Compound; System; Theory; Remark; Result
thermal (plasma-free) ALD of Rh on Rh(111), RhH(PF3)4 + H2O chemistry; doses: 10 Pa for 2 s then 100 Pa for 10 s, with 5 s purges; a mean-field microkinetic model on rev-vdW-DF2 (worse than guessing on published processes); "this model missed its lab check; no growth of Rh, with solid Rh2P favoured; that may be false, as this functional puts deposition too far uphill; the precursor alone deposits more if its residues can form a compound"; net growth per cycle of rhodium at a deposition temperature of 400 °C 0.055 atoms/nm²
thermal ALD of RhSi on Si-terminated MnP-type RhSi(011) (axes b < a < c) from Rh(CH2CHCH2)(CO)2, then SiCl4, then H2; doses: 10 Pa for 2 s then 100 Pa for 10 s then 100 Pa for 10 s, with 5 s purges; a mean-field microkinetic model on rev-vdW-DF2 (worse than guessing on published processes); "this model missed its lab check; growth from the precursor alone may be false; the model has no sink for the precursor's carbon, so any that stays limits growth; self-limited growth, off the film's composition"; "net growth per cycle of rhodium at a deposition temperature of 200 °C 2.6 atoms/nm²; net growth per cycle of silicon at a deposition temperature of 200 °C 0.0060 atoms/nm²; net growth per cycle of rhodium at a deposition temperature of 300 °C 8.7 atoms/nm²; net growth per cycle of silicon at a deposition temperature of 300 °C 0.13 atoms/nm²"